First-principles data

At the rev-vdW-DF2 level, the reaction Cu(P(CH3)3)(acac)* → Cu(CH3C(O)CHC(CH2)O)(P(CH3)3)* + H* on Al-terminated θ-CuAl2(001) precovered with 5.5 CH3 per nm² (1.83 nm² cell, acac: acetylacetonate) (remark: this method missed its lab check on clean surfaces' barriers; the surface itself rearranges; the layer rearranges into a higher form than its reference, and a lower one may exist; it may split as it lands) shows an activation energy from the adsorbed reactant of 1.51 eV.